When Pt3Cu4 intermetallic (C2/m) is calculated with HSE12s, the DOS within ~0.2 eV of E_F is 0.317 states/eV per atom.
We ran TASK on RhPd5 intermetallic (P4/mmm) and found that its DOS within ~0.2 eV of E_F is 1.850 states/eV per atom.
We ran PBEsol on yttrium nickel nitride (Y2NiN2) (I4/mmm) and found that its DOS within ~0.2 eV of E_F is 0.252 states/eV per atom, its Hill-averaged shear modulus G_H is 91.45 GPa, its Young's modulus E in the Hill approximation is 229.4 GPa, its second-order elastic constant C11 is 288.4 GPa, its second-order elastic constant C12 is 95.57 GPa and its second-order elastic constant C13 is 70.37 GPa.
We ran r2SCAN on the (11-20) surface plane of Co2AgCu intermetallic (R-3m) (3.9 Å thick layer) and found that its DOS within ~0.2 eV of E_F is 0.695 states/eV per atom, its DOS spin polarization near E_F is -60.42 % and its largest local spin magnetic moment μ_spin is 2.101 Bohr magnetons.